Computed values

* amorphous HfO2 surface at a coverage of 6.7 OH per nm², S atom (bonded to 4 F) of intact adsorbed SF4, at a coverage of 0.84/nm²: PBEsol ΔSCF on r²SCAN+rVV10 geometries (remark: its lab check passed, but had no case like this; one small patch, and a learned potential made the glass; less sure, as electrons probably drifted into a level that the hole pulls down; functionals disagree widely) BE(S 2p3/2) relative to E_vac of the surface prior to adsorption (single-line experimental calibration) 174.46 eV
* clean (001)-oriented C54 TiSi2 surface, S atom (bonded to 2 Si and 2 Ti of the surface) of adsorbed atomic S, at a coverage of 0.64/nm²: RPBE ΔSCF on r²SCAN+rVV10 geometries (remark: its lab check passed, but had no case like this; the thin slab distorts; the surface is metastable, as it has a lower form) binding energy of the S 2p3/2 photoemission line (zero at the Fermi level, calibrated using one measured line) 162.46 eV